Al$_{10}$TaW (P312, trigonal) by r²SCAN → ΔE$_f$ -0.2 eV per atom
Br$_4$Cs$_2$I$_2$Te (I4/mmm, tetragonal) by optPBE-vdW → ΔE$_f$ -1.3 eV per atom